crystal; space group; case; functional; result
AgCuZn2; I-4m2; neutral Zn vacancy (site 2 of 2), 36-atom cell; DFT-HSE06; density of states N(E) averaged over approximately EF ± 0.4 eV 0.212 states/eV per atom
IrMn₈Nb₃; P3m1; neutral Nb vacancy defect (next to 1 Ir, 12 Mn and 3 Nb), 36 atoms per supercell; optB86b-vdW; density of states N(E) averaged over approximately EF ± 0.4 eV 1.270 states/eV per atom
Ta3NbW8; P3m1; -; DFT-r2SCAN; density of states N(E) averaged over approximately EF ± 0.4 eV 0.482 states/eV per atom
Ga₂CuHf₆; P6̄2m; Ge substituting for Ga, 1/6 substitution; DFT-HSE06; density of states N(E) averaged over approximately EF ± 0.4 eV 0.603 states/eV per atom
Cu₅Co₃; P2/m; -; DFT-r2SCAN; "density of states N(E) averaged over approximately EF ± 0.4 eV 0.580 states/eV per atom; DOS spin polarization near EF -52.15 %; highest spin magnetic moment among all atomic sites 1.869 μB"
RhBa₆Sb₂; P31m; neutral Sb vacancy defect, 27 atoms per supercell; DFT-HSE06; density of states N(E) averaged over approximately EF ± 0.4 eV 0.762 states/eV per atom
Mo₂TiWS₈; Pmm2; Sc substituting for Mo (site 2 of 2), 1/4 substitution; HISS; density of states N(E) averaged over approximately EF ± 0.4 eV 0.148 states/eV per atom
Al₂Ni; I4/mmm; Si substituting for Al (10-fold site), 1/20 substitution; DFT (LDA); density of states N(E) averaged over approximately EF ± 0.4 eV 0.377 states/eV per atom